DFT (r2SCAN) run on Hf2N in Pnnm, (010) surface, 5.4 Å film finished: surface energy = 2.65 J m-2